Task: estimate the PBEsol result for Al₂F₃ (#12) (with the lattice vectors of In₂F₃).
Answer: median photon energy of the optical transitions 1.657 eV

Task: estimate the HSE06+D3 result for Si2HCl5 (P21/c) (+2.4% uniaxial strain along [001]).
Answer: calculated minimum direct band gap 6.198 eV

Task: estimate the vdW-DF-cx result for K₂BaIrO₅ (#71) (remark: doubtful: it includes the strain energy of another functional's geometry).
Answer: formation energy from the elements -1.76 eV/atom

Q: What does PET-MAD-S 1.6 (machine-learned potential) give for FrKNaP (#164)?
A: The formation energy from the elements is -0.39 eV/atom.

Task: estimate the PBEsol result for CoNiInSb (#51) ((100) biaxial strain, ε∥ = +3%, ε⊥ = 0).
Answer: mean nearest-neighbor separation 2.560 Å, shortest bond length from Ni to its first coordination sphere 2.493 Å and longest center-to-vertex distance in the Ni coordination polyhedron 2.674 Å

Task: estimate the PET-OMAD-S (machine-learned potential) result for chalcopyrite CuBS₂ (+0.8% (100) biaxial strain).
Answer: V/N 13.9 Å3/atom

Q: What does HSE06+D3 give for carbon dioxide (#205) (at p = 3 GPa)?
A: The electron effective mass m* is 0.72 mₑ.

Q: What does Stillinger-Weber (force field) give for CdHgZn2Te4 (Amm2) (Cm order with 46% unlike pairs)?
A: The incompressibility is 49 GPa.

Q: What does HISS give for FePd₂PtNi₄ (#47) (with the lattice vectors of FeCo₂PtNi₄)?
A: The electronic DOS in a window of about ±0.2 eV centered on the Fermi energy is 0.306 states/eV per atom, the spin polarization P close to the Fermi level is -26.55 % and the max. atomic spin moment ms is 3.603 μ_B.

Task: estimate the LDA+U result for vanadium dioxide (#225).
Answer: net magnetic moment μ 0.34 μB/atom

Task: estimate the r²SCAN-L result for CaLa₂O₄ (#227).
Answer: electron effective mass m* 0.93 mₑ

Q: What does PBEsol give for Y3FeMg5 (P-62m) (remark: not the ground state)?
A: The frequency of the lowest Γ-point optical mode (negative values denote imaginary frequencies) is 60.67 cm^-1.